Simulation summary

DD-PBE0 on HSE06 geometries run on aluminum nitride (AlN), C–Zn complex (C(N)–Zn(Al)), charge -1, spin 1/2, about C3v symmetry, nucleus: Al with 3 N at 1.89 to 1.92 Å and 1 C at 1.91 Å, 1.91 Å from the atom with the most spin, mean of 3 alike finished: ²⁷Al quadrupolar coupling constant = -7.97 MHz, spin density integrated over the atom's Voronoi cell = 0.010 electrons